crystal & space group & system & functional & remark & result \\
\hline
AuCaSi & #187 & cell parameters taken from SrAuSi & r2SCAN meta-GGA & - & mean nearest-neighbour (NN) spacing 2.778 Å; ⟨d⟩ from the Ca site to its 12 NNs 3.389 Å \\
CsK2TlF4 & Cm & - & HSE06 hybrid DFT & - & calculated E$_{gap}$ 4.95 eV \\
ZnNa$_2$KH$_5$ & #71 & - & HSE06 hybrid DFT & - & calculated E$_g$^dir 2.951 eV \\
CaKSb & #194 & - & mBEEF & - & electron effective mass 0.47 m_e \\
AuRbI$_2$ & #194 & - & MS2 & doubtful: it includes the strain energy of another functional's geometry & ΔH$_f$ -0.81 eV per atom \\
CuAu-ordered AlCuSe$_2$ & #115 & uniaxial strain ε = -0.8% along [110] & vdW-DF-cx & - & minimum optical phonon frequency ω$_{min}$ at the Γ point (imaginary modes negative) 58.28 cm-1 \\
NbLi$_3$S$_3$Te & #160 & (0001)-plane biaxial strain: -2% & r2SCAN meta-GGA & - & minimum optical phonon frequency ω$_{min}$ at the Γ point (imaginary modes negative) 61.62 cm-1; average electronic part of the relative permittivity 3.414; directionally averaged long-wavelength refractive index 1.848; birefringence (n$_e$ − n$_o$) 0.110 \\
RuSrBa$_2$O$_6$ & #87 & (001) plane strained biaxially by -1.5%, remaining dimensions unchanged & PET-OMat-S (machine-learned potential) & not the ground state & elastic strain energy 5.281 meV atom⁻¹; ⟨σ$_∥$⟩ (tension positive) -3.657 GPa \\
BiCu$_2$In & #6 & external pressure of 8 GPa & PET-OMat-S (machine-learned potential) & - & minimum optical phonon frequency ω$_{min}$ at the Γ point (imaginary modes negative) 80.04 cm-1 \\
InHOSe & #11 & - & MACE-MPA-0 (machine-learned potential) & - & mean atomic volume 18.0 Å^3/atom \\
SnRhTi & #194 & cell parameters taken from TiRhGe & r2SCAN+D3(BJ) & - & density of states within about 0.2 eV of the Fermi energy 0.566 states/eV per atom \\
Nb5Pb3 & Cmmm & - & PET-MAD-S 1.6 (machine-learned potential) & - & minimum optical phonon frequency ω$_{min}$ at the Γ point (imaginary modes negative) 50.07 cm-1 \\
LaNi2PC & Cmcm & - & r2SCAN meta-GGA & - & calculated E$_{gap}$ 0.00 eV \\
ordered In$_{0.25}$Al$_{0.75}$P$_{0.25}$Sb$_{0.75}$ & #160 & - & SevenNet-0 (machine-learned potential) & - & mean atomic volume 29.3 Å^3/atom \\
In2GaAl2P5 & I-4m2 & - & r2SCAN meta-GGA & without LO-TO splitting & highest Γ-point phonon frequency 443 cm-1 \\
InB$_4$Sb$_5$ & #44 & - & HSE06 hybrid DFT & - & density of states within about 0.2 eV of the Fermi energy 0.034 states/eV per atom \\
Zn$_6$Mo & #225 & - & r2SCAN meta-GGA & - & density of states within about 0.2 eV of the Fermi energy 0.617 states/eV per atom \\
CoNbTiSi$_2$ & #119 & external pressure of 5 GPa & r2SCAN meta-GGA & without LO-TO splitting & highest Γ-point phonon frequency 575 cm-1 \\
Pd$_2$Nb$_3$ & #139 & - & PET-OMat-S (machine-learned potential) & without LO-TO splitting & highest Γ-point phonon frequency 221 cm-1 \\
GaGeO$_3$ & #162 & uniaxial strain ε = -3.6% along [11$\bar{2}$0] & GGA-PBEsol & - & static dielectric constant ε$_0$ 10.0 \\
MgCd5S2Te4 & P3m1 & at 6 GPa & r2SCAN+D3(BJ)-ATM & - & calculated E$_{gap}$ 0.71 eV \\
Zn$_5$CdS$_4$Se$_2$ & #156 & sheared by +3.38% between the [11$\bar{2}$0] and [1$\bar{1}$00] axes & HSE06 hybrid DFT & - & calculated E$_g$^dir 1.748 eV; elastic strain energy 2.201 meV atom⁻¹; stress in shear 0.954 GPa \\
CuAlSi2O6 & R32 & - & HSEsol & - & calculated E$_g$^dir 3.227 eV \\
ordered NaHf$_{0.5}$Zr$_{1.5}$N$_3$ & #8 & - & SOGGA & - & average electronic part of the relative permittivity 8.125; directionally averaged long-wavelength refractive index 2.850 \\